First-principles data

amorphous 53.4ZrO2-33SiO2-13.6Y2O3 (mol%) by r²SCAN (remark: a learned potential made the glass) → static relative permittivity 14.9